According to HSE06+D3(BJ), a Pd-for-Ga substitution in β-GaS in P6₃/mmc (substituted fraction x = 1/16) has a theoretical widest gap near the Fermi level of 0.864 eV and a theoretical gap between filled and empty levels of 0.000 eV. Experiment gives undoped GaS (P63/mmc) a band gap of 2.5 eV.

According to HSE06, a Fe-for-Cu substitution in delafossite CuAlO₂ in R3̄m (25% Fe-doped) (remark: doubtful: the run may have ended in a false, metastable or unconverged electronic or spin state) has a theoretical widest gap near the Fermi level of 0.725 eV, a theoretical gap between filled and empty levels of 0.725 eV and a largest spin moment on one atom of 2.458 μB.

At the r2SCAN0 level, Fr2MgS2 in Ibam shows a theoretical widest gap near the Fermi level of 4.127 eV and a theoretical gap between filled and empty levels of 4.127 eV.

At the LC-ωPBE level, InAlPAs in I212121 shows a theoretical widest gap near the Fermi level of 6.240 eV and a theoretical gap between filled and empty levels of 6.240 eV.

According to DD-r2SCANH, Tc substituting for Re in Li5ReN4 in Pmmn (1 in 4) has a theoretical widest gap near the Fermi level of 4.451 eV and a theoretical gap between filled and empty levels of 4.451 eV.

According to HSE06, an As-for-N substitution in Ca₄N₂ClI in R3̄m (substituted fraction x = 1/8) has a theoretical widest gap near the Fermi level of 2.740 eV and a theoretical gap between filled and empty levels of 2.740 eV.

According to HSE06, MgZn2Se2Te in P3m1 has a theoretical widest gap near the Fermi level of 1.359 eV and a theoretical gap between filled and empty levels of 1.359 eV.

According to r²SCAN, a Fe-for-S substitution in InS in Pnnm (substituted fraction x = 1/16) has a theoretical widest gap near the Fermi level of 0.816 eV and a theoretical gap between filled and empty levels of 0.816 eV. When undoped InS (β, orthorhombic, Pnnm) is measured, the band gap is 2.07 eV (indirect).